DFT results

Compound  Space group  System  Method  Result
beta-gallium sesquioxide  C2/m, monoclinic  Ga-site Fe, 0 charge state, spin-5/2, at the Ga site with 6 O neighbors at an average distance of 2.00 Å, near-Cs symmetry  r2SCAN on HSE06 geometries  N↑ − N↓ summed over all Fe atoms 4.20 electrons; N↑ − N↓ summed over all Ga atoms 0.04 electrons; N↑ − N↓ summed over all O atoms 0.76 electrons
β-trisilicon tetranitride  -  interstitial Fe atom, -2 charge state, spin-1, near-Cs symmetry  DD-PBE0 on HSE06 geometries  N↑ − N↓ summed over all Fe atoms 2.43 electrons; N↑ − N↓ summed over all N atoms -0.09 electrons; N↑ − N↓ summed over all Si atoms -0.34 electrons